Computed values

Q: What does LAK on r²SCAN geometries give for an O atom (bonded to 2 In and 2 Ga; 2.67 Å from the defect) at an O vacancy (charge 0; the missing O was bonded to 2 In and 1 Ga; nearest metals Ga at 1.6 Å, In at 2.0 Å, In at 2.6 Å, In at 3.1 Å and In at 3.4 Å) in non-crystalline In-Ga oxide of metal composition In:Ga = 2:1 (remark: such values missed their lab check; a learned potential made the glass; the sign means little, as η is near 1)?
A: The ¹⁷O NMR quadrupolar coupling parameter C_Q is 1.96 MHz.

Q: What does r²SCAN give for an O atom (bonded to 1 In and 2 Ga; 3.53 Å from the defect) at interstitial H (charge +1; as a hydroxyl; nearest metals In at 2.6 Å, In at 2.6 Å, In at 2.7 Å, In at 2.7 Å and In at 2.8 Å) in amorphous In-Ga-Zn-O (In:Ga:Zn = 5:1:3) (remark: such values missed their lab check; a learned potential made the glass)?
A: The ¹⁷O NMR quadrupolar coupling parameter C_Q is -4.27 MHz and the asymmetry parameter η of the electric field gradient tensor is 0.83.

Q: What does r²SCAN give for an O atom (bonded to 2 Ga and 1 Zn at 1.85 to 1.95 Å) (the higher in coupling of 2 such) in non-crystalline Ga-Zn oxide of metal composition Ga:Zn = 1:1 (no defects, quench #8) (remark: such values missed their lab check; a learned potential made the glass)?
A: The ¹⁷O NMR quadrupolar coupling parameter C_Q is 6.38 MHz and the asymmetry parameter η of the electric field gradient tensor is 0.34.

Q: What does HSE06 on r²SCAN geometries give for an O atom (bonded to 1 In and 2 Ga; 3.03 Å from the defect) at an O vacancy with one H 3.5 Å away (charge -1; as H on metal; the missing O was bonded to 3 In and 1 Ga; the metals nearest to the vacant site are In at 1.6 Å, In at 1.8 Å, In at 2.2 Å, Zn at 3.5 Å and Ga at 3.6 Å) in amorphous InGaZnO4 (remark: such values missed their lab check; a learned potential made the glass; metals trap two of the electrons, and in HSE06 such forms are almost never as stable as charge +1)?
A: The ¹⁷O NMR quadrupolar coupling parameter C_Q is 6.29 MHz.

Q: What does LAK on r²SCAN geometries give for an O atom (bonded to 2 Ga and 1 Zn; 3.22 Å from the defect) at interstitial H (charge -1; as a hydroxyl; nearest metals Ga at 2.5 Å, Zn at 2.5 Å, Ga at 2.5 Å, Ga at 2.7 Å and Ga at 2.8 Å) in non-crystalline Ga-Zn oxide of metal composition Ga:Zn = 2:1 (remark: such values missed their lab check; a learned potential made the glass; metals trap two of the electrons)?
A: The ¹⁷O NMR quadrupolar coupling parameter C_Q is 5.09 MHz.

Task: estimate the r²SCAN result for an O atom (bonded to 2 In, 1 Ga and 1 Zn at 1.89 to 2.35 Å) in amorphous In-Ga-Zn-O (In:Ga:Zn = 4:1:1) (no defects, quench #5) (remark: such values missed their lab check; a learned potential made the glass).
Answer: ¹⁷O NMR quadrupolar coupling parameter C_Q -1.30 MHz and asymmetry parameter η of the electric field gradient tensor 0.69

Q: What does r²SCAN give for an O atom (bonded to 2 Ga and 2 Zn at 1.84 to 2.10 Å) in non-crystalline Ga-Zn oxide of metal composition Ga:Zn = 5:1 (no defects, quench #3) (remark: such values missed their lab check; a learned potential made the glass; the sign means little, as η is near 1)?
A: The ¹⁷O NMR quadrupolar coupling parameter C_Q is -3.43 MHz and the asymmetry parameter η of the electric field gradient tensor is 0.99.

Q: What does r²SCAN give for an O atom (bonded to 3 In and 1 Zn; 3.47 Å from the defect) at an O vacancy (charge +2; the missing O was bonded to 2 In and 1 Ga; nearest metals In at 2.0 Å, In at 2.3 Å, Ga at 2.5 Å, In at 3.1 Å and In at 3.4 Å) in amorphous In-Ga-Zn-O (In:Ga:Zn = 2:1:1) (remark: such values missed their lab check; a learned potential made the glass; includes a lasting rearrangement of the glass)?
A: The ¹⁷O NMR quadrupolar coupling parameter C_Q is -2.89 MHz and the asymmetry parameter η of the electric field gradient tensor is 0.27.